Computed values

HSE06 (partly with r2SCAN force constants) + T-matrix and Boltzmann transport gives the Na(C) defect in β-silicon carbide (charge state +3, off-center Na, free-carrier scattering neglected, defect concentration 1×10²⁰ cm⁻³) (remark: the same calculation in r2SCAN missed its lab check on dopants that give free carriers; the defect's scattering is probably a little low; from a small supercell, whose images affect the defect strongly; rough, as an atom is too loosely held to be harmonic) a lattice thermal conductivity (LTC) at T = 200 K of 137 W/m·K, a lattice thermal conductivity (LTC) at T = 400 K of 111 W/m·K and a lattice thermal conductivity (LTC) at T = 600 K of 88.8 W/m·K.
r2SCAN + T-matrix and Boltzmann transport predicts that vanadium substituting for aluminum in aluminum nitride (AlN) (defect conc. 1E20/cm³, zero charge, 2 unpaired e⁻, directional avg.) (remark: this method missed its lab check; leaves out scattering by the defect's spin or reorientation) has a lattice thermal conductivity (LTC) at T = 200 K of 304 W/m·K, a lattice thermal conductivity (LTC) at T = 400 K of 143 W/m·K and a lattice thermal conductivity (LTC) at T = 600 K of 96.0 W/m·K.
HSE06 (partly with r2SCAN force constants) + T-matrix and Boltzmann transport predicts that K on C's site in C (Fd-3m) (charge +1, 2 unpaired electrons, no free-carrier scattering, 1e20 defects/cm³) (remark: the same calculation in r2SCAN missed its lab check on dopants that give free carriers; leaves out scattering by the defect's spin or reorientation; from a small supercell, whose images affect the defect strongly; rough, as it relaxed to another structure than r2SCAN's; that move may be an artifact of one k-point) has a lattice thermal conductivity (LTC) at T = 200 K of 950 W/m·K, a lattice thermal conductivity (LTC) at T = 400 K of 507 W/m·K and a lattice thermal conductivity (LTC) at T = 600 K of 435 W/m·K.
PBEsol (partly with r2SCAN force constants) + T-matrix and Boltzmann transport predicts that the P(Zn) defect in rhombohedral indium gallium zinc oxide (ZnInGaO4) (R3m) (modeled as ordered, 1 x 10^20 defects per cm^3 of charge +3, ignoring phonon scattering by free carriers, mean over all directions) (remark: the same calculation in r2SCAN missed its lab check on dopants that give free carriers; the defect's scattering is probably a little low; the real, disordered material conducts heat much less well) has a lattice thermal conductivity (LTC) at T = 200 K of 24.6 W/m·K, a lattice thermal conductivity (LTC) at T = 400 K of 12.2 W/m·K and a lattice thermal conductivity (LTC) at T = 600 K of 8.21 W/m·K.
HSE06 (partly with r2SCAN force constants) + T-matrix and Boltzmann transport predicts that S on As's site in cubic BAs (F-43m) (charge +1, no free-carrier scattering, 1e20 defects/cm³) (remark: the same calculation in r2SCAN missed its lab check on dopants that give free carriers) has a lattice thermal conductivity (LTC) at T = 200 K of 367 W/m·K, a lattice thermal conductivity (LTC) at T = 400 K of 223 W/m·K and a lattice thermal conductivity (LTC) at T = 600 K of 172 W/m·K.
HSE06 (partly with r2SCAN force constants) + T-matrix and Boltzmann transport predicts that Na on Al's site in alpha-Al2O3 (R-3c) (charge -2, no free-carrier scattering, 1e20 defects/cm³, averaged over directions) (remark: the same calculation in r2SCAN missed its lab check on dopants that give free carriers; the defect's scattering is probably a little low) has a lattice thermal conductivity (LTC) at T = 200 K of 57.3 W/m·K, a lattice thermal conductivity (LTC) at T = 400 K of 23.1 W/m·K and a lattice thermal conductivity (LTC) at T = 600 K of 15.2 W/m·K.
r2SCAN + T-matrix and Boltzmann transport predicts that the Ga(Be) defect in α-beryllia (defects of charge +1 at 1×10²⁰ cm⁻³, no scattering by free electrons or holes, mean over crystal directions) (remark: this method missed its lab check on dopants that give free carriers; the defect's scattering is probably a little low) has a lattice thermal conductivity (LTC) at T = 200 K of 219 W/m·K, a lattice thermal conductivity (LTC) at T = 400 K of 140 W/m·K and a lattice thermal conductivity (LTC) at T = 600 K of 97.7 W/m·K.
r2SCAN + T-matrix and Boltzmann transport gives the F(N) defect in indium(III) nitride (InN) (defects of charge +2 at 1×10²⁰ cm⁻³, no scattering by free electrons or holes, mean over crystal directions) (remark: this method missed its lab check on dopants that give free carriers; the defect's scattering is probably a little low) a lattice thermal conductivity (LTC) at T = 200 K of 78.3 W/m·K, a lattice thermal conductivity (LTC) at T = 400 K of 43.0 W/m·K and a lattice thermal conductivity (LTC) at T = 600 K of 30.3 W/m·K.
HSE06 (partly with r2SCAN force constants) + T-matrix and Boltzmann transport predicts that the P(O) defect in zinc(II) oxide (ZnO) (defects of charge -1 at 1×10²⁰ cm⁻³, no scattering by free electrons or holes, mean over crystal directions) (remark: the same calculation in r2SCAN missed its lab check on dopants that give free carriers; the defect's scattering is probably a little low; the change in the bonds probably reaches beyond the atoms calculated) has a lattice thermal conductivity (LTC) at T = 200 K of 56.7 W/m·K, a lattice thermal conductivity (LTC) at T = 400 K of 27.8 W/m·K and a lattice thermal conductivity (LTC) at T = 600 K of 18.1 W/m·K.
r2SCAN + T-matrix and Boltzmann transport predicts that the H(i) defect in gallium(III) arsenide (GaAs) (N_defect = 1e20 cm^-3, charge state -1, free-carrier scattering omitted) (remark: this method missed its lab check on dopants that give free carriers; the defect's scattering is probably a little low) has a lattice thermal conductivity (LTC) at T = 200 K of 32.6 W/m·K, a lattice thermal conductivity (LTC) at T = 400 K of 18.7 W/m·K and a lattice thermal conductivity (LTC) at T = 600 K of 13.2 W/m·K.
HSE06 (partly with r2SCAN force constants) + T-matrix and Boltzmann transport predicts that the H(i) defect in zinc blende boron phosphide (F-43m) (N_defect = 1e20 cm^-3, charge state -1, free-carrier scattering omitted) (remark: the same calculation in r2SCAN missed its lab check on dopants that give free carriers; from a small supercell, whose images affect the defect strongly) has a lattice thermal conductivity (LTC) at T = 200 K of 578 W/m·K, a lattice thermal conductivity (LTC) at T = 400 K of 232 W/m·K and a lattice thermal conductivity (LTC) at T = 600 K of 152 W/m·K.
r2SCAN + T-matrix and Boltzmann transport gives the N vacancy in β-silicon nitride (P63/m) (N(6h) site, q = +1, without phonon-electron scattering, defect concentration 1×10²⁰ cm⁻³, directionally averaged) (remark: this method missed its lab check on dopants that give free carriers; the defect's scattering is probably a little low; this method makes the pure crystal's conductivity far too high; a lower structure may have been missed; this charge state may not be the stable one) a lattice thermal conductivity (LTC) at T = 200 K of 125 W/m·K, a lattice thermal conductivity (LTC) at T = 400 K of 69.5 W/m·K and a lattice thermal conductivity (LTC) at T = 600 K of 49.7 W/m·K.
r2SCAN + T-matrix and Boltzmann transport gives the Au(In) defect in indium(III) phosphide (InP) (N_defect = 1e20 cm^-3, charge state -2, free-carrier scattering omitted) (remark: this method missed its lab check on dopants that give free carriers; the defect's scattering is probably a little low) a lattice thermal conductivity (LTC) at T = 200 K of 29.8 W/m·K, a lattice thermal conductivity (LTC) at T = 400 K of 17.6 W/m·K and a lattice thermal conductivity (LTC) at T = 600 K of 12.4 W/m·K.
PBEsol (partly with r2SCAN force constants) + T-matrix and Boltzmann transport predicts that the C(Sb) defect in aluminum antimonide (AlSb) (N_defect = 1e20 cm^-3, charge state -1, free-carrier scattering omitted) (remark: the same calculation in r2SCAN missed its lab check on dopants that give free carriers; the defect's scattering is probably a little low) has a lattice thermal conductivity (LTC) at T = 200 K of 29.0 W/m·K, a lattice thermal conductivity (LTC) at T = 400 K of 16.3 W/m·K and a lattice thermal conductivity (LTC) at T = 600 K of 11.4 W/m·K.
HSE06 (partly with r2SCAN force constants) + T-matrix and Boltzmann transport gives the Cu(i) defect in cubic boron nitride (BN) (F-43m) (N_defect = 1e20 cm^-3, charge state +1, free-carrier scattering omitted) (remark: the same calculation in r2SCAN missed its lab check on dopants that give free carriers; the defect's scattering is probably a little low; may not be converged in the phonon mesh; from a small supercell, whose images affect the defect strongly) a lattice thermal conductivity (LTC) at T = 200 K of 280 W/m·K, a lattice thermal conductivity (LTC) at T = 400 K of 240 W/m·K and a lattice thermal conductivity (LTC) at T = 600 K of 221 W/m·K.
HSE06 (partly with r2SCAN force constants) + T-matrix and Boltzmann transport gives the H(i) defect in gallium(III) nitride (GaN) (defects of charge -1 at 1×10²⁰ cm⁻³, no scattering by free electrons or holes, mean over crystal directions) (remark: the same calculation in r2SCAN missed its lab check on dopants that give free carriers; the defect's scattering is probably a little low) a lattice thermal conductivity (LTC) at T = 200 K of 240 W/m·K, a lattice thermal conductivity (LTC) at T = 400 K of 120 W/m·K and a lattice thermal conductivity (LTC) at T = 600 K of 81.7 W/m·K.
PBEsol (partly with r2SCAN force constants) + T-matrix and Boltzmann transport predicts that the Cu(Ga) defect in gallium(III) phosphide (GaP) (N_defect = 1e20 cm^-3, charge state -2, free-carrier scattering omitted) (remark: the same calculation in r2SCAN missed its lab check on dopants that give free carriers; the defect's scattering is probably a little low; the change in the bonds probably reaches beyond the atoms calculated) has a lattice thermal conductivity (LTC) at T = 200 K of 120 W/m·K, a lattice thermal conductivity (LTC) at T = 400 K of 55.7 W/m·K and a lattice thermal conductivity (LTC) at T = 600 K of 34.3 W/m·K.
HSE06 (partly with r2SCAN force constants) + Boltzmann transport (3- and 4-phonon and isotope scattering) gives β-gallium(III) oxide (directionally averaged) (remark: not checked against measurements) a lattice thermal conductivity (LTC) at T = 200 K of 27.5 W/m·K, a lattice thermal conductivity (LTC) at T = 300 K of 16.2 W/m·K, a lattice thermal conductivity (LTC) at T = 400 K of 11.6 W/m·K and a lattice thermal conductivity (LTC) at T = 600 K of 7.51 W/m·K. In experiments on it, the thermal conductivity is 0.2 W/(cm K) (β).
r2SCAN + T-matrix and Boltzmann transport predicts that N on Ge's site in diamond-cubic Ge (Fd-3m) (charge -1, no free-carrier scattering, 1e20 defects/cm³) (remark: this method missed its lab check on dopants that give free carriers; sensitive to a small gap between the defect's levels) has a lattice thermal conductivity (LTC) at T = 200 K of 59.0 W/m·K, a lattice thermal conductivity (LTC) at T = 400 K of 32.9 W/m·K and a lattice thermal conductivity (LTC) at T = 600 K of 22.8 W/m·K.